Simulation summary

r²SCAN gives the (001) surface of AgZn4 [C2/m] (11.0 Å film) a workfunction of 4.2 eV.

r²SCAN gives a (010) film of lead dioxide (PbO₂) (roughly 15 Å in thickness, outermost O sites occupied by Se) a workfunction of 5.5 eV.

r²SCAN+SOC gives the (101) surface plane of Ba₄PSn [P4/mmm, no. 123] (13.7 Å thick layer) a workfunction of 1.7 eV.

HSE predicts that a (010) film of C₅Hf₃NbV (≈9-Å-thick layer with the outermost Nb substituted by Ti, indices in the ordered crystal's lattice basis) has a workfunction of 4.0 eV.

r²SCAN predicts that the (110) surface plane of CrMoTa₄ [P4/mmm, no. 123] (8.9 Å thick layer) has a workfunction of 4.7 eV.

r²SCAN+D3(BJ) predicts that the (010) surface of Ta2Mo2C3 [C2/m] (6.2 Å film) has a workfunction of 3.9 eV.

GGA-PBEsol gives the (110) surface of Ta4Nb4Mo [I4/mmm] (13.8 Å film) a workfunction of 4.7 eV.

r²SCAN predicts that the (101̄0) surface plane of In₂MgP₂ [P6₃/mmc, no. 194] (13.6 Å thick layer) has a workfunction of 5.1 eV.

HSE gives the (010) surface plane of GaNiV₄ [Cmmm, no. 65] (12.4 Å thick layer) a workfunction of 5.0 eV.

LDA predicts that Co substituting for Pd in a sheet of PdF4 (1 in 4) (remark: doubtful) has a workfunction of 9.3 eV.

r²SCAN gives the (10-11) surface of Co4Pd [R-3m] (4.4 Å film) a workfunction of 4.5 eV.

LDA predicts that the (10-10) surface of Y3NiSn5 [P-62m] (19.9 Å film) has a workfunction of 3.6 eV.